DFT results

formula, symmetry, case, method, result, expt.
La2Ir, R-3m, -, r²SCAN, energy of formation -0.7 eV per atom, -
Hf-Fe-Co compound HfFeCo2, P4/mmm, H interstitial, r²SCAN, binding energy of one added H atom 0.11 eV; volume that one added H atom takes up 2.3 Å³; change of the cell's net moment with one H atom added 0.84 μB; net moment lost on adding one H atom -0.84 μB, -
magnesium aluminum nitride (Mg3Al2N4), C2/c, substitutional Li on the Mg site, "r2SCAN, against HSE06's band edges", "defect's deepest level, from the nearer band edge 0.69 eV; defect's acceptor level, above the valence-band top 0.69 eV", -
NaBa4Lu3H6O6, R-3, -, "r2SCAN+U, at the ground state's structure", estimated depth of Ce³⁺'s 5d level below the conduction band 0.75 eV, -
LaCo9Ge4, I4/mcm, -, r²SCAN, shear modulus 52 GPa; Young's modulus 140 GPa, -
cesium iridium aluminum germanide (CsIr4Al3Ge), P4/nmm, -, r2SCAN+rVV10, net moment 0.0 μB per atom, -
sodium lithium magnesium boride (Na2Li2MgB4), P-3m1, -, r2SCAN+rVV10, calculated band gap 0.0 eV, -
calcium palladium boride (Ca2Pd6B), Fm-3m, -, PBEsol, volume 16 Å³ per atom, -
gallium rhodium oxide (Ga3RhO6), R-3, -, HSE06, calculated least direct gap 3.75 eV, -
scandium hafnium silicide (Sc2Hf3Si3), P6_3/mcm, -, r²SCAN, density 7.99 g/cm³; energy above competing phases 37 meV/atom; cohesive energy 5.95 eV/atom; states at Fermi level 0.38 per eV per atom, -
W2MoGe, P4/nmm, -, r²SCAN, volume 15 Å³ per atom, -
MgZr8Al2Pb3SnN4, Pm, -, r²SCAN, net moment 0.0 μB per atom, -
cesium silver bismuth bromide (Cs2AgBiBr6), Fm-3m, "neutral vacant Br site, Br-rich chemical potentials", r2SCAN+rVV10, defect formation energy 2.5 eV, -
Ni2Pt3Au2, I4/mmm, -, r²SCAN, density 17.71 g/cm³; energy above competing phases 30 meV/atom; cohesive energy 4.80 eV/atom; states at Fermi level 0.78 per eV per atom, -
BaSrCuMgO2SeF, P4/nmm, -, HSE06+D3, energy of formation -2.6 eV per atom, -
C49 titanium disilicide, Cmcm, (111) surface plane, PBEsol, work function 4.3 eV, TiSi2 (Fddd): work function = 3.95 eV
Ho-Pd-Ga compound HoPdGa2, Cmcm, -, r²SCAN, volume 18 Å³ per atom, -
Cu2HgGeTe2Se2, C2, -, r2SCAN+rVV10, density 6.63 g/cm³; energy above competing phases 21 meV/atom; cohesive energy 3.12 eV/atom, -
Ca-Pd-Ag compound CaPd6Ag, P4/mmm, -, r²SCAN, net moment 0.0 μB per atom, -
TiAl4C4, P-3m1, -, r²SCAN, bulk modulus 188 GPa, -
Rb2Si4O9, P-62m, -, HSE06, calculated band gap 5.0 eV, -
ordered GeTe0.75Se0.25, R3m, -, r2SCAN+rVV10, energy of formation -0.1 eV per atom, -
lutetium titanium carbide (LuTi30C31), R-3, -, PBEsol, net moment 0.0 μB per atom, -
tricadmium silicate (Cd3SiO5), R3m, -, r²SCAN, shear modulus 32 GPa; Young's modulus 88 GPa, -